* amorphous InGaZnO4 quenched at 270 K/ps, In atom (bonded to 5 O; 2.60 Å from the defect) at an O vacancy (charge +2; the missing O was bonded to 2 In and 2 Zn; nearest metals Zn at 1.6 Å, Zn at 1.9 Å, In at 2.5 Å, In at 2.6 Å and Ga at 3.0 Å): LAK on r2SCAN geometries (remark: such values missed their lab check, which had only other elements; a learned potential made the glass; includes a lasting rearrangement of the glass) C_Q (e²qQ/h) of ¹¹⁵In 236 MHz